Simulation summary

hybrid DFT (HSE06) run on TaSn2 [P6222] finished: density of states within about 0.2 eV of the Fermi energy = 0.412 states/eV per atom
HSEsol run on La2PdNiCu [P21/m] finished: density of states within about 0.2 eV of the Fermi energy = 0.526 states/eV per atom
rVV10 run on VTaCSe2 [P3m1], sheet, 1 layer finished: density of states within about 0.2 eV of the Fermi energy = 0.240 states/eV per atom
DFT (LDA) run on La2AgSi3 [P-6m2], (11-20) surface, 8.4 Å film (remark: doubtful) finished: density of states within about 0.2 eV of the Fermi energy = 0.642 states/eV per atom